A pair made of Al-site Hf and N-site O (Hf_Al–O_N) in wurtzite aluminum nitride (charge -1, spin 1/2, about Cs symmetry, nucleus: N with 4 Al at 1.88 to 1.92 Å, 3.53 Å from the atom with the most spin, mean of 2 alike) was studied in r2SCAN on HSE06 geometries, where its quadrupole coupling eQVzz/h of ¹⁴N equals 0.21 MHz and its net spin on the atom (in its Voronoi cell) equals 0.039 electrons.

Y-segregated Mo(110)/TiN(001) coincidence interface (one solute atom per 0.84 nm², matched at 12:10 surface cells, rotated by 26.2°, TiN strained by -1.9% and -4.1%) was studied in RPBE (remark: the same calculation in r2SCAN missed its lab check; an idealized interface, with no sites tried inside the TiN; the fracture surfaces are metastable), where its Rice-Wang change in the work of separation per solute atom (negative if embrittling) (solute on the Mo fracture surface) equals -1.49 eV.

the clean m-ZrO2(-111) surface with an adsorbed W_2 cluster (lowest form found, unreacted with the surface) was studied in HSE06+D3(BJ)//r2SCAN+rVV10 (remark: the same calculation in r2SCAN+rVV10 missed its lab check; rests on an intact structure that is metastable against reacting with the surface; the program warned about an electronic state), where its binding energy per atom against isolated adatoms (positive if bound) equals 1.41 eV, its energy to detach one atom as an isolated adatom equals 2.83 eV and its binding energy per atom against free atoms (positive if bound) equals 3.85 eV.

An In atom (bonded to 5 O; 3.60 Å from the defect) at an O vacancy holding one H (charge +1; as H on metal; the missing O was bonded to 1 Ga and 3 Zn; nearest metals Zn at 2.0 Å, Zn at 2.2 Å, Ga at 2.3 Å, Zn at 2.7 Å and Zn at 3.3 Å) in a-In–Ga–Zn–O with cation ratio In:Ga:Zn = 2:1:2 was studied in LAK on r2SCAN geometries (remark: such values missed their lab check, which had only other elements; a learned potential made the glass), where its quadrupole coupling C_Q of ¹¹⁵In equals -231 MHz.

the short-circuited TiN(111)/Pca2_1-Hf0.5Zr0.5O2(001)/TiN(111) heterostructure with each electrode terminated by its Ti plane (8 cation planes thick, ordered alloy, rock-salt TiN strained to fit the film, abrupt single-domain model, polarization counted from cubic fluorite, with 1 O added for each outermost cation at its top interface) was studied in r2SCAN+rVV10 (remark: not checked against measurements; a band edge is near the Fermi level in r2SCAN+rVV10, so carriers may spill into the film; electrons in the film probably pin an interface's barrier; such voltages were far off in lab checks, mostly with the wrong sign), where its built-in voltage (top electron barrier minus bottom, at zero displacement field) equals 0.35 V.

H on C's site in 4H-SiC (space group P63mc) (4H polytype, quasi-cubic (k) C site, charge -1, H relaxed off the site, no free-carrier scattering, averaged over directions) was studied in PBEsol (partly with r2SCAN force constants) + T-matrix and Boltzmann transport (remark: the same calculation in r2SCAN missed its lab check on dopants that give free carriers; the defect's scattering is probably a little low; from a small supercell, whose images affect the defect strongly; rough, as a distortion around the defect is nearly unstable), where its threshold defect concentration (lowering the lattice thermal conductivity at 300 K by 10%) equals 9.4e+17 cm⁻³ and its threshold defect concentration (lowering the lattice thermal conductivity at 300 K by 50%) equals 1.8e+19 cm⁻³.

Within r²SCAN, a Ga atom (bonded to 4 O; 3.77 Å from the defect) at an O vacancy (charge +2; the missing O was bonded to 2 In, 1 Ga and 1 Zn; nearest metals In at 2.0 Å, Zn at 2.0 Å, In at 2.4 Å, Ga at 2.6 Å and Ga at 3.6 Å) in amorphous In-Ga-Zn oxide (In:Ga:Zn = 2:3:1) (remark: such values missed their lab check; a learned potential made the glass) is found to have a quadrupole coupling C_Q of ⁷¹Ga of -10.9 MHz and a field-gradient asymmetry η of 0.29.

Within r²SCAN, a pair made of Hf-site Sr and Hf-site Ta (Sr_Hf–Ta_Hf) in HZO (space group No. 7) (polar orthorhombic phase, Hf and Zr in alternate (001) planes, charge -1) (remark: such values missed their lab check) is found to have an initial-state O 1s binding-energy shift from the perfect crystal (one atom 4.2 Å from the defect's centre, the lower in value of 2 sorts there) of -0.41 eV and an initial-state O 1s binding-energy shift from the perfect crystal (one atom 4.2 Å from the defect's centre, the higher in value of 2 sorts there) of -0.34 eV.

the reaction Ru(C6H6)(tmm)* → Ru(cyclo[CCHCHCHCHCH])(tmm)* + H* on Ru(0001) (tmm: trimethylenemethane) was studied in harmonic transition-state theory on rev-vdW-DF2 (remark: this method missed its lab check on barriers; an adsorbate's ring lies on the surface, and has nearly left its metal), where its log10 of the backward rate constant in s⁻¹ (300 °C, per site at unit coverages) equals -20.9.

Within RPBE on rescaled rev-vdW-DF2 geometries, substitutional Si replacing one Ti atom at a depth of 0.2 Å beneath the TiN(100) surface (remark: the same calculation in rev-vdW-DF2 missed its lab check on pure metals) is found to have a substitution energy (Si taken from solid Si, Ti returned to solid Ti) of 3.48 eV.

Within r2SCAN+rVV10 on rev-vdW-DF2 geometries, an ordered monolayer of the sulfonic acid C8H18O3S (R-SO3H → RSO3* + H*, R = octyl, H* on a surface anion) on bare tetragonal SrTiO3(001), SrO-ended (3.3 molecules per nm², 1 per cell) (remark: this kind of calculation missed its lab check; such changes were mostly too negative) is found to have a change in work function on coating (the step in the vacuum level, with no band bending) of 1.55 eV.

Within transition-state theory on rev-vdW-DF2//r2SCAN+rVV10, the reaction NMe2* + H* → HNMe2 (ligand's removal by adsorbed hydrogen; following HNMe2 → NMe2* + H*) on bare Co(0001) (0.84 nm² cell) (remark: not checked against measurements) is found to have a log10 of the rate constant of crossing the barrier in s⁻¹ (100 °C) of -1.7, a log10 of the rate constant of crossing the barrier in s⁻¹ (200 °C) of 1.5, a log10 of the rate constant of crossing the barrier in s⁻¹ (300 °C) of 3.6 and a log10 of the rate constant of crossing the barrier in s⁻¹ (400 °C) of 5.1.